Compound  Space group  Theory  Result
monoclinic Ba₂VO(PO₄)₂  C2/c, no. 15  r²SCAN+U  elastic constant (C44) 28.5 GPa; elastic constant (C55) 46.2 GPa; elastic constant (C66) 20.2 GPa; elastic constant (C15) -8.2 GPa; elastic constant (C25) -3.2 GPa; elastic constant (C35) -17.4 GPa
monoclinic Co₂Si(P₂O₇)₂  C2/c, no. 15  r²SCAN+U  elastic constant (C46) 3.5 GPa
triclinic BaAgCr₂O₈  P1̄, no. 2  r2SCAN meta-GGA  elastic constant (C11) 76.2 GPa; elastic constant (C12) 39.1 GPa; elastic constant (C13) 32.1 GPa; elastic constant (C22) 56.3 GPa; elastic constant (C23) 34.7 GPa; elastic constant (C33) 126 GPa
C4H9CdCl3N2O  P21/c  r²SCAN+rVV10  elastic constant (C46) 1.6 GPa
tetragonal MgTi₂CrIr₂Al₂  P4̄m2, no. 115  r2SCAN meta-GGA  elastic constant (C11) 333 GPa; elastic constant (C12) 62.1 GPa; elastic constant (C13) 136 GPa; elastic constant (C33) 248 GPa; elastic constant (C44) 134 GPa; elastic constant (C66) 65.2 GPa
rhombohedral LuBiO₂  R3̄m, no. 166  r2SCAN meta-GGA  elastic constant (C11) 206 GPa; elastic constant (C12) 77.0 GPa; elastic constant (C13) 63.6 GPa; elastic constant (C33) 277 GPa; elastic constant (C44) 21.1 GPa; elastic constant (C14) -3.7 GPa
orthorhombic ZrCoGe  Pnma, no. 62  r2SCAN meta-GGA  elastic constant (C11) 258 GPa; elastic constant (C12) 80.0 GPa; elastic constant (C13) 94.0 GPa; elastic constant (C22) 219 GPa; elastic constant (C23) 130 GPa; elastic constant (C33) 263 GPa
hexagonal Y₂Pd₆Sb₃  P6̄2m, no. 189  r2SCAN meta-GGA  elastic constant (C11) 137 GPa; elastic constant (C12) 104 GPa; elastic constant (C13) 80.4 GPa; elastic constant (C33) 145 GPa; elastic constant (C44) 29.5 GPa